{"formula": "MnB₂TiO₆", "sg": "R3̄, #148", "xc": "r2SCAN+rVV10", "maximum site-projected spin moment [μB]": 4.446}
{"formula": "chromium iodide CrI₃", "sg": "R3̄, #148", "case": "2D sheet, 1L", "xc": "HISS", "maximum site-projected spin moment [μB]": 3.367}
{"formula": "TmSeO₃Cl(010) surface", "sg": "Pnma, #62", "case": "6.9 Å thick film", "xc": "TM", "maximum site-projected spin moment [μB]": 1.863}
{"formula": "ordered Ba₀.₇₅Ca₀.₂₅Te", "sg": "Cmmm, #65", "case": "Sb dopant on a Te site (next to 5 Ba and 1 Ca), 1 of 16 replaced", "xc": "r²SCAN", "remark": "doubtful", "maximum site-projected spin moment [μB]": 0.545}
{"formula": "cesium iron oxide Cs₆Fe₂O₅", "sg": "Cm, #8", "xc": "TASK", "maximum site-projected spin moment [μB]": 3.581}
{"formula": "orthorhombic LuFeO3", "sg": "Pnma", "case": "(100) surface, 5.5 Å film", "xc": "r2SCAN+rVV10", "remark": "doubtful: the result may have an error that comes from the set-up or the analysis", "maximum site-projected spin moment [μB]": 3.870}
{"formula": "β-Sr₂SiO₄", "sg": "P2₁/c, #14", "case": "Hf dopant on a Sr site (8-fold site), 1 of 8 replaced", "xc": "PBEsol", "remark": "doubtful: differences from other cells or methods may come from unequal k-meshes, smearings or other settings", "maximum site-projected spin moment [μB]": 0.598}
{"formula": "calcium nickel nitride Ca₂NiN₂", "sg": "I4/mmm, #139", "xc": "GAM", "maximum site-projected spin moment [μB]": 0.941}